Calculated properties

Crystal	Space group	Method	Remark	Alloy formation enthalpy from the P4/mmm parent compounds Hf2IrAl8 and Ti2IrAl8 [meV/atom]
HfTi3Ir2Al16	I4mm	TM	doubtful: it includes the strain energy of another functional's geometry	2.024